Simulation summary

Calculations on vacancy–hydrogen complex with two H in one V_O in low-density amorphous InGaZnO$_{4}$ (5.53 g/cm³) with r2SCAN (remark: a learned potential made the glass; not checked against measurements) yield a standard deviation over sites of the reaction energy per H for filling the vacancy from H$_{2}$ gas, charge state 0 empty and 0 filled, Fermi level at the CBM of 0.32 eV and a standard deviation over sites of the reaction energy per H for filling the vacancy from H$_{2}$ gas, charge state +2 empty and 0 filled, Fermi level at the CBM of 0.36 eV.